DFT results

tetragonal In4GaAs5 [I-4] by r2SCAN (remark: doubtful: the gap is so narrow that the bands may be inverted) -> hole mass (harmonic mean over directions) 0.041 m_e
tetragonal YScCu [P4/nmm], (100) face, film thickness 11.1 Å by GAM -> density of states within about 0.2 eV of the Fermi level 1.326 states/eV per atom